| formula | space group | system | method | remark | highest-frequency Γ mode without LO–TO splitting [cm⁻¹] |
|---|---|---|---|---|---|
| sinoite (Si2N2O) | - | -3% biaxial (010) strain at constant perpendicular cell length | DFT (PBEsol) | without LO-TO splitting | 1080 |
| LuTeF | R-3m, no. 166 | - | WC | without LO-TO splitting | 435 |
| MoWHf2N4 | P4mm, no. 99 | - | PET-OMat-S (machine-learned potential) | without LO-TO splitting | 590 |
| MgGeNSb | P3m1 | - | DFT (PBEsol) | without LO-TO splitting | 650 |